Calculated properties

AgPd2Zr [#123], (110) facet, film thickness 9.7 Å by r²SCAN => work function φ 4.3 eV